Computed values

According to rev-vdW-DF2 on r²SCAN+rVV10 geometries, the reaction P=O + NH3 → P(NH2)-OH of one molecule with one P=O bond in borophosphosilicate glass with three B and two P to 14 Si (modelled as Si28B6P4O75) (at one 1.46 Å bond picked for a low product, with the attacked P bonded to 4 O, and the double bond's O to 1 P) (remark: barely checked against measurements; the glass is a bond-switching model; other bonds change too; probably about 0.2 eV too low, to judge by coupled cluster on molecules; includes the molecule's move from another atom, where it may react more easily) has an activation barrier (from the molecule's lowest state beside the bond) of 3.37 eV.
According to r²SCAN with semicore states, an O atom (bonded to 2 In and 1 Ga at 1.83 to 2.19 Å) in low-density amorphous structure of InGaZnO$_{4}$ at 5.53 grams per cubic centimetre (defect-free, quenched sample 5) (remark: such values missed their lab check; a learned potential made the glass) has a quadrupole coupling C_Q of ¹⁷O of 5.26 MHz.
At the transition-state theory on ωB97M-V//PBE0-D3(BJ) level, the gas-phase reaction Ir(thd)(chd) + H2 → IrH(chd) + Hthd (chd: 1,3-cyclohexadiene, thd: 2,2,6,6-tetramethyl-3,5-heptanedionato) (remark: not checked against measurements; the saddle lies below the separated products; oxidative addition wasn't searched) shows a log10 of the rate per molecule in s⁻¹ under 100 Pa of the co-reactant (200 °C) of -7.3, a log10 of the rate per molecule in s⁻¹ under 100 Pa of the co-reactant (300 °C) of -5.3 and a log10 of the rate per molecule in s⁻¹ under 100 Pa of the co-reactant (400 °C) of -3.9.
At the rev-vdW-DF2//r²SCAN+rVV10 level, the etch step (*Ge)SiCl3 + Cl(g) → *Ge• + SiCl4(g) (Cl• breaking the last Si-Ge back bond, from the Si side; once the site has reacted with 2 Cl2; Ge in place of two of the site's Si neighbours) on (2×1)-reconstructed Si(100) carrying one Cl on every dimer atom (1.18 nm² cell) (remark: not checked against measurements; includes the strain of a crowded layer) shows a desorption energy of the gaseous product of 0.31 eV.
According to vdW-DF2, Hf(NMe2)4 adsorbed on bare CoSi2(111), ending in a Si-Co-Si trilayer (coverage 0.91 per nm², intact) has a shortest bond from adsorbate N to surface Si of 1.92 Å.
According to rev-vdW-DF2, surface decomposition of HCHO* to CH$_{2}$* + O* on the Si termination of tetragonal-phase WSi$_{2}$(112) (remark: this method missed its lab check; the surface itself rearranges) has an activation barrier from the adsorbed reactant of 0.81 eV and an energy of the transition state relative to the gas-phase reactant of -1.06 eV.
According to LAK on r²SCAN geometries, a Zn atom (bonded to 4 O at 1.86 to 2.08 Å) in a-In–Ga–Zn–O with cation ratio In:Ga:Zn = 1:1:4 (defect-free, quenched sample 1) (remark: such values missed their lab check; a learned potential made the glass) has a quadrupole coupling C_Q of ⁶⁷Zn of -24.9 MHz.
According to PBE0-D3(BJ)//ωB97X-D3(BJ), the gas-phase dissociative ionization e⁻ + MoCp(CO)2 → Mo(CO)2 + Cp⁺ + 2 e⁻ (remark: not checked against measurements; a ground state's spin is unsure) has a thermochemical threshold energy at 0 K of 12.56 eV.
At the r²SCAN+rVV10 level, EtSH adsorbed on Si0.5Ge0.5(100)-(2×1), with one H on each dimer atom (coverage 0.82 per nm², intact) (remark: one random arrangement of the alloy) shows a deformation energy of the surface of 0.01 eV, a deformation energy of the adsorbate of 0.00 eV, an interaction energy of the deformed adsorbate and surface of -0.29 eV and a nonlocal dispersion term of the adsorption energy of -0.21 eV.
At the r²SCAN+rVV10 level, the enol of pentane-2,4-dione adsorbed on the clean (110) face of RuO$_{2}$ (coverage 0.85 per nm², intact) (remark: the slab's magnetism is unchecked; the slab's magnetism is probably much exaggerated; at best metastable, as a reacted form is lower in r2SCAN+rVV10) shows a net Bader charge on the adsorbate of 1.17 e, a work function change on adsorption of -1.93 eV and a magnitude of the adsorbate's Hirshfeld spin moment of 0.02 μB.
According to harmonic transition-state theory on optB88-vdW//rev-vdW-DF2, the splitting of surface-bound AlH$_{3}$(N(CH$_{3}$)$_{3}$) into surface-bound AlH$_{3}$ and N(CH$_{3}$)$_{3}$ fragments on the Al-terminated (110) face of Al$_{3}$Ta (remark: the same calculation in rev-vdW-DF2 missed its lab check on barriers) has a log10 of the forward rate constant in s⁻¹ (200 °C) of 7.6, a log10 of the forward rate constant in s⁻¹ (300 °C) of 8.6, a log10 of the forward rate constant in s⁻¹ (400 °C) of 9.3, a log10 of the backward rate constant in s⁻¹ (300 °C, per site at unit coverages) of 6.0 and a log10 of the reaction probability per collision from the gas (300 °C) of 0.0.
At the r2SCAN meta-GGA level, the In–vacancy complex (In$_\text{Ga}$–Va$_\text{Ga}$) in GaN (in the lowest form on its migration path) (remark: a rival form or path lies close; not checked against measurements) shows a lowest principal value of the elastic dipole (positive if it expands the crystal) (charge -3, Fermi level at the valence band top) of 11.5 eV, a middle principal value of the elastic dipole (positive if it expands the crystal) (charge -3, Fermi level at the valence band top) of 12.0 eV and a highest principal value of the elastic dipole (positive if it expands the crystal) (charge -3, Fermi level at the valence band top) of 18.4 eV.
At the GGA-PBEsol level, GaN (wurtzite), Sc content 33.3% of cation sites ((0001) film at +1% biaxial strain, one quasi-random Ga32Sc16N48 cell) (remark: not checked against measurements) shows a static permittivity perpendicular to c (at fixed strain) of 11.48 and a static permittivity along c (at fixed strain) of 14.70.
According to r²SCAN+rVV10//rev-vdW-DF2, CH$_{3}$CH$_{2}$CHCH$_{2}$_ad → CH$_{3}$CH$_{2}$CHCH_ad + H_ad on PtSi (011) (Si-terminated, axes b < a < c) (remark: the same calculation in rev-vdW-DF2 missed its lab check) has an activation barrier from the adsorbed reactant of 1.68 eV and an energy of the transition state relative to the gas-phase reactant of -0.48 eV.
According to HSE06 hybrid DFT, AlN (wurtzite), Er content 25% of cation sites (stress-free, one quasi-random Al36Er12N48 cell) (remark: this method missed its lab check; 4f levels left out) has a calculated band gap (counting any defect levels) of 4.25 eV.
According to DLPNO-CCSD(T)/CBS//B3LYP-D4 plus ωB97M-V/SMD solvation, the solution reaction H$_{2}$O$_{2}$ + Ti(OH)$_{3}$(OSi(OH)$_{3}$) → Ti(OH)$_{3}$(OOH) + Si(OH)$_{4}$ (solvent: water) (undissociated molecules at 1 mol/L in pure water, no explicit solvent) (remark: checked against only a few measurements) has a Gibbs energy of reaction at 25 °C of 1.7 kJ/mol.
According to RPBE at r²SCAN's lattice, the In–H complex (In$_\text{Hf}$–H$_\text{i}$) in m-HfO$_{2}$ (charge 0, C1 symmetry, local vibrational mode: the highest of 2, mainly a stretch of O-H) has a harmonic wavenumber of 3500 cm-1.
According to ωB97M-V//ωB97X-D3(BJ), the gas-phase dissociative electron attachment e⁻ + In(MeCp)Me → In(MeCp)⁻ + CH3 (remark: not checked against measurements) has a thermochemical threshold energy at 0 K of 0.51 eV.
According to TASK, rock-salt ZrN (remark: not checked against measurements) has a Fermi surface area summed over both spins of 45.7 Å⁻², a mean Fermi velocity of 11.4 ×10⁵ m/s and a density of states at the Fermi level of 0.308 states/(eV atom).
At the r²SCAN+rVV10 level, AlMe2Cl adsorbed on α-quartz SiO2(0001) with 9.7 F per nm² (coverage 0.70 per nm², intact) (remark: at best metastable, as a reacted form is lower in r2SCAN+rVV10) shows a shortest bond from adsorbate Al to surface F of 2.11 Å and a largest change in Al-Cl bond length on adsorption of 0.031 Å.
At the r²SCAN-D4//ωB97X-D3(BJ) level, the gas-phase dissociative ionization e⁻ + TMDSO → CH3SiHOSiH(CH3)2 + CH3⁺ + 2 e⁻ (parent molecule: 1,1,3,3-tetramethyldisiloxane) (remark: not checked against measurements) shows a thermochemical threshold energy at 0 K of 13.80 eV.
At the ωB97X-D3(BJ) level, gaseous TiMe⁻ (triplet, anion of: methyltitanium) shows a zero-point energy of 0.876 eV, a lowest harmonic wavenumber of 366 cm-1 and a highest harmonic wavenumber of 3024 cm-1.
According to r²SCAN+rVV10, pyrrole adsorbed on W(110), with half a layer of O in threefold hollows (2×1) (coverage 0.88 per nm², intact) has a deformation energy of the surface of 0.12 eV, a deformation energy of the adsorbate of 0.12 eV, an interaction energy of the deformed adsorbate and surface of -1.20 eV and a nonlocal dispersion term of the adsorption energy of -0.47 eV.
According to PBEsol ΔSCF on r²SCAN+rVV10 geometries, a Si atom (in C3H9Si; bonded to 3 C, and to Al of the surface) of the adsorbed product of the step SiMe3(NMe2) → SiMe3* + NMe2* on bare (111)-oriented aluminum surface (coverage 0.91 per nm²) (remark: its lab check passed, but had no case like this; the product may have lower forms) has a core-level Si 2p3/2 binding energy (from the Fermi level, calibrated to one measured line) of 99.43 eV.
According to ωB97X-D3(BJ), the reactant complex of the gas-phase reaction HfCp2Cl2 + Si(OH)2(OSiH3)2 → Hf(OSi(OH)(OSiH3)2)CpCl2 + CpH (singlet; second reactant: a molecular model of a geminal silanol; surface modeled: silica) has an entropy at 298 K and 1 bar relative to the separated reactants of -200.3 J/(mol K) and a total Hirshfeld charge on the first reactant's atoms of 0.08 e.
At the r²SCAN + dilute-defect thermodynamics level, Ti$_{5}$Si$_{3}$ (P6$_{3}$/mcm) (0.2 at.% excess Ti) (remark: this method missed its lab check on diffusion in compounds; a lower path may exist; uses lower magnetic states in which it wasn't relaxed) shows an effective activation energy at 300 °C of diffusion by the Si antisite-vacancy pair, formation plus migration (in the basal plane) of 11.19 eV, an effective activation energy at 300 °C of diffusion by the Ti antisite-vacancy pair, formation plus migration (in the basal plane) of 4.32 eV, an effective activation energy at 300 °C of diffusion by the Si interstitial, formation plus migration (in the basal plane) of 7.20 eV and an effective activation energy at 300 °C of diffusion by the Ti interstitial, formation plus migration (in the basal plane) of 4.85 eV.
At the RPBE//rev-vdW-DF2 level, Al(CH$_{3}$)$_{2}$Br on Mo(321) (remark: the same calculation in rev-vdW-DF2 missed its lab check on binding energies; some starts fell apart, so it may be short-lived) shows a harmonic free energy of adsorption at 10 Pa (200 °C) of -0.11 eV, a harmonic free energy of adsorption at 10 Pa (300 °C) of 0.18 eV and a harmonic free energy of adsorption at 10 Pa (400 °C) of 0.48 eV.
According to transition-state theory on r²SCAN+rVV10, tricarbonyl(trimethylenemethane)ruthenium adsorbed on a full inhibitor layer of 3-hexyne (bound by hexyne → C6H9* + ½ H2; 3.2 per nm²) on Ru (0001), bare (1.57 nm² cell, gas at 10 Pa) (remark: not checked against measurements; with estimated vibrations) has a log10 of the equilibrium fractional coverage by the intact molecule, ignoring reactions (250 °C) of -10.1.
According to HSE06 on r²SCAN geometries, an In atom (bonded to 6 O; 3.70 Å from the defect) at interstitial H (charge -1; as H on metal; nearest metals In at 1.8 Å, Zn at 2.1 Å, In at 2.6 Å, Zn at 2.8 Å and In at 3.0 Å) in amorphous In-Ga-Zn oxide (In:Ga:Zn = 4:1:1) (remark: such values missed their lab check, which had only other elements; a learned potential made the glass; usually not the lowest form at this charge) has a quadrupole coupling C_Q of ¹¹⁵In of -191 MHz.
At the HSE06 hybrid DFT level, Cl on C's site next to a vacancy of Si in 4H-SiC (P63mc) (4H polytype, charge 0, spin 1/2, on the hexagonal site of C and the quasi-cubic site of Si, about C1 symmetry, nucleus: Si with 4 C at 1.84 to 1.90 Å, 1.84 Å from the atom with the most spin, the lower in isotropic coupling's size of 2 such) shows a net spin on the atom (in its Voronoi cell) of 0.013 electrons, a net s spin on the atom (in its PAW sphere) of -0.003 electrons, a net p spin on the atom (in its PAW sphere) of -0.007 electrons and a net d spin on the atom (in its PAW sphere) of 0.012 electrons.
At the HSE06 hybrid DFT level, an O atom occupying a N lattice site in AlN (charge 0, spin 1/2, about Cs symmetry, nucleus: N with 4 Al at 1.87 to 1.89 Å, 1.89 Å from the atom with the most spin, mean of 4 alike) (remark: this charge is never the stable one) shows a net p spin on the atom (in its PAW sphere) of 0.021 electrons.
At the r2SCAN meta-GGA level, a freestanding [110]-oriented nanowire, 0.6 nm in diameter, of TaAs (I4$_{1}$md) (8 atoms per repeat, as Ta4As4) (remark: partly reconstructed from the ideal cut) shows a mean change in bond length on relaxing from the ideal cut of 4.1 % and a largest distance between nuclei across the wire of 4.5 Å.